Relaxed structures from a DFT study of interstitial Zn at the perfect screw dislocation in GaAs (F-43m)

They can include metastable forms and reference structures, such as a clean host or a free molecule. Learned potentials proposed many of the starting structures, and made any amorphous part.

The defect in the dipole's cell (As288Ga288Zn, charge -2), relaxed in r2SCAN:
577
Lattice="21.2493 -19.6576 2.0034 20.655 19.6576 -2.0062 0 0 16.0337" pbc="T T T"
Ga 30.115 10.25 -0.976
As 13.84 9.339 -0.752
As 27.787 9.458 -0.766
Ga 13.831 6.879 -0.691
As 25.47 6.184 -0.587
Ga 16.151 10.175 -0.598
Ga 23.124 10.264 -0.575
As 16.152 12.633 -0.553
Ga 25.438 13.569 -0.591
As 18.504 6.118 -0.517
Ga 20.812 6.964 -0.502
As 20.81 9.42 -0.535
As 23.119 12.72 -0.504
Ga 18.461 13.476 -0.465
As 18.437 15.931 -0.311
Ga 20.739 16.785 -0.283
Ga 40.72 0.399 0.028
As 20.653 19.234 -0.023
Ga 33.898 0.348 0.098
Ga 5.789 0.468 0.119
As 25.683 -3.673 0.398
Ga 14.098 -2.94 0.377
As 5.695 2.917 0.384
Ga 35.985 3.625 0.435
Ga 27.989 -2.846 0.485
As 33.666 2.78 0.585
Ga 8.016 3.699 0.612
As 8.006 6.167 0.729
As 30.416 -6.947 0.849
Ga 11.814 -6.239 0.782
As 11.825 -3.824 0.753
Ga 31.292 6.927 0.867
Ga 10.333 6.928 1.047
As 10.339 9.392 0.98
As 31.289 9.39 0.969
As 9.467 -6.955 1.132
Ga 29.991 -0.103 1.124
As 28.972 6.104 1.12
Ga 32.745 -6.212 1.248
Ga 28.97 3.623 1.152
Ga 12.677 10.138 1.225
As 12.707 2.751 1.301
Ga 26.616 10.285 1.272
As 32.728 -3.761 1.36
As 15.01 6.075 1.36
Ga 24.296 6.997 1.424
As 17.322 9.371 1.422
As 24.296 9.452 1.409
As 26.617 12.74 1.364
Ga 7.074 -2.751 1.549
As 26.644 2.858 1.533
Ga 15.006 3.607 1.494
As 21.985 6.156 1.508
Ga 17.321 6.912 1.464
Ga 19.633 10.214 1.471
As 19.626 12.67 1.531
Ga 14.994 13.432 1.453
Ga 21.937 13.516 1.525
As 4.759 -3.632 1.597
Ga 35.037 -2.947 1.63
Ga 21.998 3.7 1.642
As 19.7 2.848 1.659
As 21.904 15.967 1.689
As 10.638 -0.621 1.796
Ga 12.866 0.309 1.884
Ga 19.78 0.397 1.938
Ga 26.585 0.401 1.912
As 17.5 -0.462 1.984
As 24.318 -0.413 1.992
Ga 2.28 0.434 2.008
As 35.009 -0.5 2.059
As 6.961 -0.318 2.099
Ga 37.293 0.372 2.072
As 20.01 -16.807 2.292
Ga 22.318 -15.958 2.306
As 22.189 -3.7 2.291
Ga 17.56 -2.91 2.266
Ga 24.485 -2.85 2.337
As 22.291 -13.502 2.442
As 19.923 -6.993 2.442
Ga 22.23 -6.152 2.447
As 15.266 -3.76 2.39
As 37.182 2.818 2.386
Ga 4.547 3.721 2.406
Ga 17.636 -12.74 2.489
Ga 24.605 -12.666 2.517
As 17.625 -10.285 2.541
As 24.599 -10.205 2.547
Ga 19.938 -9.447 2.491
Ga 15.278 -6.208 2.532
As 15.319 -13.574 2.589
As 26.917 -6.9 2.613
As 29.266 -3.612 2.637
Ga 26.913 -9.359 2.681
As 9.177 3.022 2.709
Ga 32.497 3.641 2.722
Ga 12.965 -9.479 2.75
As 12.967 -7.032 2.769
Ga 29.252 -6.095 2.794
Ga 10.635 -2.866 2.761
As 32.474 6.104 2.821
Ga 30.115 10.246 3.025
Ga 9.078 0.622 3.119
As 11.524 6.105 3.12
As 33.942 -7.077 3.24
Ga 8.29 -6.086 3.203
As 30.129 3.018 3.212
Ga 11.527 3.636 3.201
Ga 27.795 6.963 3.181
As 27.793 9.43 3.222
Ga 13.844 6.897 3.33
As 13.843 9.355 3.277
As 8.313 -3.629 3.405
Ga 31.579 -2.935 3.392
Ga 29.893 0.625 3.415
As 25.469 6.176 3.412
Ga 16.157 10.177 3.416
Ga 23.119 10.254 3.431
Ga 25.427 13.553 3.408
Ga 25.477 3.723 3.534
As 18.499 6.109 3.491
Ga 20.808 6.955 3.505
As 20.806 9.412 3.473
As 16.156 12.633 3.467
As 23.113 12.708 3.502
Ga 18.464 13.477 3.549
As 36.234 -3.772 3.606
As 16.212 2.801 3.561
Ga 18.514 3.65 3.63
Ga 38.533 -2.913 3.721
Ga 3.554 -2.833 3.656
As 23.17 2.885 3.662
As 18.437 15.931 3.708
Ga 20.739 16.787 3.733
Ga 16.281 0.357 3.935
As 13.988 -0.5 3.983
As 38.499 -0.462 4.003
As 3.383 -0.394 3.995
As 20.92 -0.43 3.982
As 27.758 -0.361 4.003
Ga 23.183 0.438 3.954
Ga 40.778 0.401 4.029
As 20.657 19.236 4.015
Ga 5.659 0.427 4.079
Ga 33.914 0.38 4.125
As 23.485 -16.773 4.288
Ga 18.837 -15.996 4.329
As 18.726 -3.732 4.29
Ga 21.018 -2.879 4.26
Ga 18.756 -6.184 4.438
As 25.68 -3.65 4.405
Ga 14.083 -2.934 4.385
As 31.69 -0.598 4.448
As 5.719 2.902 4.394
As 18.81 -13.541 4.472
As 25.767 -13.479 4.528
Ga 21.123 -12.7 4.456
As 21.11 -10.245 4.497
Ga 23.424 -9.406 4.535
As 16.45 -7.025 4.526
As 23.409 -6.949 4.477
Ga 27.986 -2.798 4.495
Ga 36.004 3.638 4.452
Ga 14.147 -12.755 4.637
Ga 16.457 -9.475 4.561
Ga 25.721 -6.107 4.571
As 33.693 2.798 4.632
Ga 28.081 -12.654 4.698
As 14.143 -10.306 4.712
As 28.078 -10.2 4.707
Ga 8.012 3.831 4.675
Ga 11.777 -6.167 4.791
As 11.775 -3.713 4.754
As 7.989 6.257 4.754
Ga 30.409 -9.433 4.934
As 30.417 -6.974 4.86
Ga 31.285 6.953 4.889
As 10.343 9.405 4.993
As 31.291 9.409 4.978
As 9.457 -6.952 5.141
Ga 10.34 6.942 5.061
Ga 32.771 -6.314 5.218
As 28.946 6.21 5.189
As 32.813 -3.896 5.314
As 12.718 2.733 5.321
Ga 28.911 3.769 5.27
Ga 12.67 10.168 5.256
Ga 26.615 10.285 5.261
As 15.015 6.065 5.372
Ga 24.298 6.993 5.431
As 17.326 9.37 5.434
As 24.298 9.449 5.413
As 26.614 12.74 5.363
Ga 7.061 -2.812 5.525
Ga 15.015 3.597 5.513
As 21.985 6.156 5.515
Ga 17.324 6.909 5.476
Ga 19.638 10.213 5.481
As 19.633 12.67 5.542
Ga 14.987 13.438 5.467
Ga 21.945 13.519 5.534
As 4.743 -3.656 5.6
Ga 35.082 -2.963 5.622
Ga 9.026 0.545 5.623
As 26.615 2.928 5.563
As 19.701 2.847 5.669
Ga 22.001 3.702 5.651
As 21.915 15.974 5.699
Ga 19.756 0.397 5.943
Ga 26.581 0.487 5.915
As 17.484 -0.465 5.966
As 35.14 -0.512 5.995
As 6.82 -0.395 6.038
As 24.325 -0.389 5.994
Ga 12.815 0.288 5.977
Ga 37.385 0.375 6.047
Ga 2.292 0.435 6.06
As 20.017 -16.808 6.298
Ga 22.321 -15.962 6.312
As 22.19 -3.692 6.302
Ga 17.554 -2.912 6.27
Ga 24.484 -2.831 6.344
As 15.262 -3.761 6.39
As 37.202 2.813 6.391
Ga 4.548 3.723 6.389
As 22.294 -13.506 6.45
Ga 17.638 -12.733 6.499
Ga 24.607 -12.668 6.526
Ga 19.939 -9.442 6.501
As 19.925 -6.988 6.453
Ga 15.278 -6.209 6.534
Ga 22.232 -6.145 6.457
As 15.322 -13.565 6.605
As 17.627 -10.28 6.552
As 24.593 -10.212 6.555
As 26.899 -6.931 6.613
As 29.226 -3.669 6.61
As 9.157 2.859 6.65
Ga 12.966 -9.474 6.741
Ga 26.91 -9.388 6.683
As 12.966 -7.029 6.745
Ga 32.438 3.647 6.747
Ga 29.222 -6.127 6.791
Ga 10.637 -2.925 6.849
As 32.463 6.111 6.831
As 10.721 -0.507 6.944
As 31.667 -0.617 6.971
Ga 30.113 10.263 7.037
As 11.508 6.08 7.125
Ga 8.284 -6.081 7.215
Ga 31.566 -3.046 7.204
As 30.1 2.914 7.2
Ga 11.476 3.601 7.18
Ga 27.758 7.06 7.207
As 27.777 9.496 7.241
As 33.922 -7.038 7.284
Ga 13.833 6.877 7.333
As 13.842 9.338 7.279
As 8.295 -3.626 7.421
As 25.46 6.198 7.432
Ga 16.154 10.174 7.425
Ga 23.128 10.263 7.438
Ga 25.441 13.567 7.417
As 18.509 6.116 7.503
Ga 20.817 6.961 7.516
As 20.814 9.418 7.483
As 16.153 12.632 7.476
As 23.123 12.718 7.511
As 36.222 -3.767 7.632
As 16.23 2.802 7.579
Ga 18.524 3.659 7.642
Ga 25.466 3.746 7.576
Ga 18.462 13.474 7.556
Ga 38.52 -2.912 7.738
Ga 3.567 -2.824 7.667
As 23.165 2.894 7.68
As 18.435 15.928 7.715
Ga 20.737 16.783 7.738
As 27.71 -0.405 7.921
Ga 33.814 0.32 7.923
As 14.123 -0.5 7.992
As 38.464 -0.463 8.038
As 3.48 -0.38 8.019
As 20.91 -0.423 7.993
Ga 16.373 0.357 7.959
Ga 23.184 0.445 7.964
As 20.649 19.232 8.01
Ga 40.743 0.399 8.054
Ga 5.791 0.47 8.14
Ga 29.893 0.614 8.102
As 23.485 -16.769 8.3
Ga 18.848 -15.991 8.339
As 18.722 -3.726 8.299
Ga 21.016 -2.871 8.27
Ga 18.753 -6.178 8.448
As 25.676 -3.661 8.404
Ga 14.1 -2.938 8.396
As 5.697 2.919 8.402
Ga 35.98 3.612 8.443
As 18.815 -13.539 8.478
As 25.771 -13.475 8.539
Ga 21.126 -12.699 8.462
As 21.111 -10.245 8.504
Ga 23.424 -9.407 8.544
As 16.445 -7.018 8.536
As 23.407 -6.952 8.485
Ga 27.981 -2.818 8.48
Ga 14.137 -12.745 8.647
Ga 16.453 -9.471 8.571
Ga 25.718 -6.114 8.575
As 33.666 2.744 8.599
Ga 8.018 3.701 8.63
Ga 28.078 -12.63 8.741
As 14.133 -10.288 8.721
As 28.079 -10.179 8.731
As 8.008 6.17 8.747
Ga 11.815 -6.234 8.798
As 11.827 -3.82 8.77
Ga 30.414 -9.417 8.947
As 30.408 -6.953 8.863
Ga 31.291 6.98 8.897
As 10.339 9.4 8.997
As 31.297 9.432 8.988
As 9.468 -6.945 9.146
Ga 10.335 6.934 9.065
Ga 32.72 -6.165 9.229
Ga 28.951 3.868 9.204
As 28.938 6.286 9.172
Ga 12.666 10.178 9.235
As 32.704 -3.691 9.326
As 12.709 2.753 9.32
Ga 26.61 10.309 9.289
As 15.013 6.075 9.38
Ga 24.294 7.01 9.447
As 17.325 9.373 9.443
As 24.297 9.463 9.429
As 26.617 12.758 9.38
Ga 15.008 3.608 9.515
As 21.987 6.159 9.531
Ga 17.324 6.913 9.483
Ga 19.637 10.215 9.49
Ga 14.977 13.459 9.465
Ga 21.939 13.514 9.542
As 4.762 -3.633 9.611
Ga 35.032 -2.927 9.622
Ga 7.076 -2.75 9.564
As 26.669 2.923 9.555
As 19.628 12.67 9.551
As 19.706 2.849 9.685
Ga 22.003 3.704 9.669
As 21.904 15.966 9.708
As 10.639 -0.618 9.809
Ga 12.867 0.311 9.903
Ga 26.612 0.456 9.909
As 17.506 -0.458 10.018
As 34.921 -0.485 9.963
As 24.344 -0.385 10.002
Ga 2.277 0.433 10.034
Ga 19.787 0.401 9.986
Ga 37.234 0.369 10.038
As 6.963 -0.317 10.118
As 20.018 -16.807 10.31
Ga 22.323 -15.956 10.324
As 22.198 -3.688 10.307
Ga 17.566 -2.906 10.29
Ga 24.495 -2.826 10.349
As 15.271 -3.753 10.41
As 37.179 2.814 10.393
Ga 4.547 3.722 10.424
As 22.292 -13.501 10.46
Ga 17.633 -12.742 10.504
Ga 24.606 -12.666 10.534
Ga 19.939 -9.444 10.508
As 19.928 -6.988 10.459
Ga 22.235 -6.142 10.464
As 15.315 -13.582 10.602
As 17.626 -10.285 10.557
As 24.598 -10.205 10.564
As 26.908 -6.903 10.624
Ga 15.284 -6.199 10.551
As 29.241 -3.63 10.612
Ga 30.065 0.681 10.562
Ga 26.91 -9.36 10.696
As 9.177 3.024 10.726
Ga 32.481 3.67 10.716
Ga 12.974 -9.458 10.769
As 12.974 -7.015 10.787
Ga 29.236 -6.098 10.801
Ga 10.638 -2.86 10.777
As 32.488 6.131 10.826
Ga 30.12 10.271 11.049
Ga 9.08 0.623 11.135
As 30.132 3.05 11.138
As 11.524 6.111 11.136
As 33.916 -7.023 11.241
Ga 8.293 -6.077 11.22
Ga 11.527 3.64 11.218
Ga 27.771 7.057 11.225
Ga 31.52 -2.861 11.323
Ga 13.84 6.912 11.34
As 13.836 9.376 11.281
As 27.783 9.498 11.258
As 8.316 -3.623 11.422
As 25.47 6.201 11.438
Ga 16.153 10.191 11.429
Ga 25.429 13.554 11.432
Ga 25.49 3.745 11.546
As 18.501 6.112 11.51
Ga 20.81 6.959 11.525
As 20.808 9.414 11.492
Ga 23.121 10.258 11.452
As 16.145 12.649 11.477
As 23.114 12.71 11.521
As 36.204 -3.742 11.623
As 16.214 2.803 11.58
Ga 18.456 13.486 11.562
Ga 38.509 -2.903 11.735
Ga 3.555 -2.837 11.673
As 23.189 2.895 11.689
Ga 18.516 3.654 11.65
As 18.424 15.941 11.72
Ga 20.729 16.789 11.747
As 27.997 -0.289 11.854
As 13.988 -0.496 12.004
As 31.565 -0.485 11.996
As 38.425 -0.453 12.006
As 3.383 -0.398 12.016
As 20.975 -0.416 12.018
Ga 16.28 0.36 11.96
Ga 23.26 0.447 11.998
Ga 40.726 0.398 12.043
As 20.632 19.238 12.022
Ga 5.658 0.427 12.097
Ga 33.825 0.359 12.068
As 23.485 -16.773 12.308
Ga 18.835 -15.998 12.341
As 18.743 -3.722 12.31
Ga 21.038 -2.866 12.282
As 25.706 -3.623 12.411
Ga 14.086 -2.928 12.404
As 5.718 2.902 12.411
As 18.81 -13.542 12.486
As 25.769 -13.476 12.545
Ga 21.123 -12.698 12.472
As 21.114 -10.24 12.513
As 16.46 -7.015 12.543
As 23.421 -6.936 12.492
Ga 18.766 -6.174 12.456
Ga 28.004 -2.729 12.452
Ga 36.001 3.638 12.456
Ga 14.157 -12.74 12.648
Ga 16.466 -9.466 12.578
Ga 23.428 -9.397 12.551
Ga 25.736 -6.087 12.585
As 33.697 2.794 12.603
Ga 28.083 -12.648 12.714
As 14.153 -10.292 12.726
As 28.081 -10.192 12.722
Ga 8.012 3.834 12.691
Ga 11.783 -6.155 12.81
As 11.778 -3.702 12.773
As 7.989 6.261 12.77
As 30.415 -6.956 12.87
Ga 31.307 6.969 12.899
Ga 30.41 -9.417 12.951
As 10.341 9.415 13.008
As 31.301 9.422 12.994
Ga 10.339 6.95 13.077
As 9.462 -6.933 13.162
Ga 32.753 -6.231 13.223
Ga 28.973 3.818 13.215
As 28.964 6.246 13.175
As 32.765 -3.796 13.289
As 12.716 2.735 13.336
Ga 12.666 10.19 13.259
Ga 26.613 10.296 13.307
As 15.012 6.071 13.381
As 17.323 9.376 13.445
As 24.297 9.454 13.439
As 26.613 12.748 13.396
Ga 7.063 -2.811 13.543
Ga 15.011 3.602 13.525
As 21.986 6.16 13.536
Ga 17.321 6.915 13.489
Ga 24.297 6.999 13.454
Ga 19.635 10.218 13.496
Ga 14.977 13.455 13.479
As 4.745 -3.656 13.619
Ga 35.045 -2.918 13.643
Ga 9.025 0.548 13.639
As 26.678 2.967 13.564
As 19.63 12.675 13.553
Ga 21.942 13.522 13.55
As 19.705 2.85 13.686
Ga 22.005 3.705 13.666
As 21.913 15.976 13.711
Ga 26.823 0.528 13.835
As 17.497 -0.461 13.982
As 35.015 -0.471 14.025
As 24.508 -0.36 14.019
Ga 12.809 0.29 13.994
Ga 19.774 0.399 13.96
Zn 30.716 0.559 14.038
As 6.822 -0.394 14.054
Ga 2.275 0.433 14.072
Ga 37.294 0.37 14.063
As 20.005 -16.809 14.315
Ga 22.314 -15.965 14.328
As 22.224 -3.672 14.32
Ga 17.561 -2.907 14.286
As 15.268 -3.756 14.407
Ga 24.528 -2.811 14.361
As 37.184 2.815 14.407
Ga 4.544 3.721 14.405
As 22.292 -13.507 14.466
Ga 17.64 -12.73 14.514
Ga 24.606 -12.667 14.542
Ga 19.946 -9.434 14.518
As 19.938 -6.978 14.47
Ga 15.285 -6.203 14.55
Ga 22.249 -6.131 14.473
As 15.326 -13.563 14.614
As 17.633 -10.275 14.568
As 24.596 -10.209 14.571
As 26.908 -6.921 14.629
As 29.236 -3.638 14.621
Ga 26.914 -9.38 14.698
As 9.156 2.861 14.666
Ga 32.465 3.638 14.701
Ga 12.976 -9.464 14.756
As 12.973 -7.021 14.761
Ga 29.23 -6.101 14.804
As 32.482 6.102 14.835
Ga 10.636 -2.922 14.868
As 10.716 -0.505 14.964
As 30.171 2.768 15.015
As 11.507 6.081 15.139
Ga 8.284 -6.077 15.239
Ga 11.474 3.603 15.196
Ga 27.784 7.008 15.231
As 33.91 -7.011 15.283
Ga 31.577 -3.066 15.267
As 8.295 -3.624 15.441
As 36.206 -3.747 15.642
As 16.225 2.803 15.591
Ga 25.479 3.729 15.575
Ga 3.567 -2.825 15.684
As 31.767 -0.715 15.746
As 23.175 2.891 15.69
Ga 18.519 3.662 15.653
Ga 38.508 -2.902 15.753
As 14.118 -0.503 16.004
As 38.431 -0.454 16.046
As 3.477 -0.381 16.027
As 20.952 -0.419 15.993
As 27.847 -0.414 16.041
Ga 16.367 0.357 15.966
Ga 23.244 0.441 15.951
As 23.479 -16.771 16.316
As 18.731 -3.722 16.313
Ga 21.028 -2.868 16.281
Ga 18.834 -15.994 16.355
As 18.811 -13.541 16.495
Ga 21.123 -12.701 16.478
As 21.112 -10.246 16.521
As 23.411 -6.954 16.503
Ga 18.758 -6.175 16.462
As 25.769 -13.476 16.555
Ga 16.457 -9.468 16.586
Ga 23.425 -9.409 16.56
As 16.45 -7.016 16.551
Ga 25.724 -6.123 16.595
Ga 14.148 -12.743 16.659
As 14.138 -10.287 16.735
As 28.078 -10.179 16.748
Ga 28.077 -12.63 16.757
Ga 30.412 -9.412 16.965
